First-principles data

B2GP-PLYP-D3(BJ)//ωB97X-D3(BJ) gives the gas-phase dissociation CuCp(C2Me2) → CuCp + MeC≡CMe (C2Me2: 2-butyne) (remark: not checked against measurements) a BDE at 0 K of 1.82 eV.

PBE0-D3(BJ)//ωB97X-D3(BJ) gives the reaction NiH(g) → Ni(g) + H(g) (remark: not checked against measurements; the double hybrid and the other functionals disagree) a BDE at 0 K of 2.68 eV.

PBE0-D3(BJ)//ωB97X-D3(BJ) gives the gas-phase dissociation V(NMe2)4 → V(NMe2)3 + NMe2 (remark: not checked against measurements) a BDE at 0 K of 2.89 eV.

PBE0-D3(BJ)//ωB97X-D3(BJ) gives the gas-phase dissociation SbCl3(PH3) → SbCl2(PH3) + Cl (remark: not checked against measurements) a BDE at 0 K of 3.38 eV.

PBE0-D3(BJ)//ωB97X-D3(BJ) predicts that the gas-phase dissociation GeMe3(OiPr) → GeMe2(OiPr) + CH3 (remark: not checked against measurements) has a BDE at 0 K of 3.30 eV.

ωB97M-V//ωB97X-D3(BJ) gives the gas-phase dissociation B(tBu)Cl2 → B(tBu)Cl + Cl (remark: not checked against measurements) a BDE at 0 K of 5.31 eV.

CCSD(T)//ωB97X-D3(BJ) gives the gas-phase dissociation SiEt(OMe)2 → Si(OMe)2 + C2H5 (remark: not checked against measurements) a BDE at 0 K of 1.50 eV.

B2GP-PLYP-D3(BJ)//ωB97X-D3(BJ) predicts that the gas-phase dissociation ZnCl2(C2H4) → ZnCl(C2H4) + Cl (remark: not checked against measurements) has a BDE at 0 K of 4.19 eV.

ωB97M-V//ωB97X-D3(BJ) predicts that the gas-phase dissociation SiCl3(StBu) → SiCl3 + StBu (remark: not checked against measurements) has a BDE at 0 K of 3.80 eV.

PBE0-D3(BJ)//ωB97X-D3(BJ) gives the gas-phase dissociation TiCl3(NEt2) → TiCl2(NEt2) + Cl (remark: not checked against measurements) a BDE at 0 K of 4.12 eV.

B2GP-PLYP-D3(BJ)//ωB97X-D3(BJ) gives the gas-phase dissociation V(OiPr)3 → V(OiPr)2 + OiPr (remark: not checked against measurements) a BDE at 0 K of 3.55 eV.

CCSD(T)//ωB97X-D3(BJ) gives the gas-phase dissociation GeH2MeCl → GeH2Me + Cl (remark: not checked against measurements) a BDE at 0 K of 4.24 eV.

CCSD(T)//ωB97X-D3(BJ) predicts that the gas-phase dissociation MePO3H2 → CH3P(O)OH + OH (parent molecule: methylphosphonic acid) (remark: not checked against measurements) has a BDE at 0 K of 5.15 eV.

r2SCAN-D4//ωB97X-D3(BJ) gives the gas-phase dissociation ReO2Me → Re(O)Me + O (remark: not checked against measurements) a BDE at 0 K of 7.10 eV.

r2SCAN-D4//ωB97X-D3(BJ) gives the gas-phase dissociation BMe2(OiPr) → BMe2 + OiPr (remark: not checked against measurements) a BDE at 0 K of 5.54 eV.

PBE0-D3(BJ)//ωB97X-D3(BJ) gives the gas-phase dissociation InF3(C2H4) → InF2(C2H4) + F (remark: not checked against measurements) a BDE at 0 K of 4.49 eV.